Simulation summary

| formula | symmetry | system | method | remark | result | lab value |
|---|---|---|---|---|---|---|
| Nowotny–Juza LiZnAs | - | - | r²SCAN | - | total magnetic moment per atom 0.00 μB/atom | - |
| K₄MgSb₂ | R-3m | - | HSE06 | - | calculated direct gap Eg^dir 1.22 eV; D_calc 2.19 g/cm3 | - |
| Cs₂LiFeF₆ | P-3m1 | - | r2SCAN+U | - | D_calc 4.27 g/cm3; formation energy ΔEcp relative to the most competing phases 6 meV atom⁻¹ | - |
| HgTlSi₇As | P3m1 | - | r2SCAN+rVV10 | - | mean atomic volume 22.8 Å3/atom | - |
| UFe₂Si₂ | I4/mmm | - | GGA-PBE | - | mean atomic volume 14.5 Å3/atom | - |
| AgMo₂O₆ | Pmmn | - | r²SCAN | - | E_form -1.76 eV per atom | - |
| AuClF | P-1 | - | r2SCAN+rVV10 | - | E_form -0.76 eV per atom | - |
| LaRh₂Sn₂ | P4/nmm | - | GGA-PBE | - | E_form -0.73 eV per atom | - |
| LiLuO₂ | P2₁/m | - | HSE06 | - | E_form -2.93 eV per atom | - |
| NiMo₂O₆ | P4₂/mnm | double counting: following, kelvin: 600 | PBEsol+DMFT at 600 K, paramagnetic | - | calculated energy gap of the paramagnetic state from dynamical mean-field theory 0.7 eV; largest persistent on-site moment along one axis in the paramagnetic DMFT solution 1.8 Bohr magnetons; largest single-axis instantaneous local moment from dynamical mean-field theory 1.85 Bohr magnetons | - |
| KTi₂VO₆ | P-1 | - | r2SCAN+rVV10 | - | G-modulus 27 GPa; elastic modulus (E) 72 GPa | - |
| NiCrVO₅ | C2/c | - | r2SCAN+rVV10 | - | D_calc 4.37 g/cm3; cohesive energy (E_coh) 5.66 eV per atom | - |
| elpasolite K2NaScF6 | Fm-3m | - | r2SCAN0 | - | calculated energy band gap 10.55 eV | - |
| RbScTi₂O₆ | Cmcm | - | r²SCAN | - | E_form -3.28 eV per atom | - |
| Na₂Bi₂Al₃F₁₇ | C2/m | - | HSE06 | - | calculated direct gap Eg^dir 6.02 eV | - |
| Sr3(CN2)2Te | P-3m1 | - | r²SCAN | - | D_calc 3.68 g/cm3; formation energy ΔEcp relative to the most competing phases 69 meV atom⁻¹; cohesive energy (E_coh) 5.33 eV per atom | - |
| MoN | Pnma | - | r²SCAN | - | E_form -0.52 eV per atom | MoN (phase not stated): formation enthalpy -70 kJ/mol |
| Li₁₀Si₂As | R-3m | - | GGA-PBE | - | total magnetic moment per atom 0.00 μB/atom | - |
| Ba₃Si₄B₄O₁₇ | C2/c | - | r²SCAN | - | calculated direct gap Eg^dir 5.94 eV | - |
| CoV2Se4 | C2/m | - | r²SCAN | - | calculated direct gap Eg^dir 0.12 eV | - |
| Mn5Co8Ge3 | Pm-3m | - | r²SCAN | - | calculated energy band gap 0.00 eV | - |
| La₇Ni₃ | P6₃mc | - | GGA-PBE | - | D_calc 6.65 g/cm3; formation energy ΔEcp relative to the most competing phases -14 meV atom⁻¹; cohesive energy (E_coh) 4.62 eV per atom; N(EF) 1.10 per eV per atom | - |
| SrY2Te4 | P2/m | - | r2SCAN+rVV10 | - | calculated energy band gap 0.99 eV | - |
| Ba2EuNbO6 | I4/m | - | PBEsol with Hubbard-I f levels | - | DFT+Hubbard-I bandgap, when zero or bounded by a 4f state 3.3 eV | - |
| Na3Tm5Ag2Te10 | P-3m1 | - | HSEsol | 4f levels left out | calculated energy band gap 1.43 eV | - |
| NaFeO₃ | Pnma | - | GGA-PBE | - | E_form -1.17 eV per atom | - |
| Sc₄GaTe₂ | I4/mcm | - | GGA-PBE | - | E_form -0.80 eV per atom | - |
| Ti₅Nb₂In₂B₁₀ | P3m1 | nonmagnetic calculation | GGA-PBE | - | E_form -0.84 eV per atom | - |
| KF·2H₂O | Pmc2₁ | - | r2SCAN+rVV10 | - | E_form -1.55 eV per atom | formation enthalpy -277 kcal/mol for KF(H2O)2, or -1.501 eV/atom (298 K) |
| ordered Cs₀.₅Rb₀.₅Br | R-3m | - | GGA-PBE | - | E_form -1.79 eV per atom | - |
| Mg(ClO₄)₂ | P2₁/c | - | r²SCAN | - | calculated direct gap Eg^dir 6.58 eV | - |
| CaY2Be3Si3 | P-62m | - | r²SCAN | - | E_form -0.59 eV per atom | - |